{"formula": "rs-MgO (16-f.u. supercell, 4 Mg replaced with Be)", "case": "one quasi-random cell, (001) film clamped to the lattice of VN, space group P1, pseudocubic axes a ≤ b", "xc": "PBEsol on r2SCAN+rVV10 geometries", "remark": "not checked against measurements", "mean Born effective charge of O along a [e]": -1.94, "mean Born effective charge of O along b [e]": -1.94, "mean Born effective charge of O along c [e]": -1.95}
{"formula": "rutile TiO2 with 1 Al for Ti and 1 interstitial H in 8 formula units", "case": "lowest arrangement found, (101) film clamped to the lattice of RuO2, space group P1, the ideal rutile cell's axes", "xc": "PBEsol on r2SCAN+rVV10 geometries", "remark": "not checked against measurements; for one orientation of the dopants", "mean Born effective charge of O along a [e]": -2.93, "mean Born effective charge of O along b [e]": -2.76, "mean Born effective charge of O along c [e]": -3.31, "mean Born effective charge of H along a [e]": 0.62, "mean Born effective charge of H along b [e]": 0.89, "mean Born effective charge of H along c [e]": 0.42}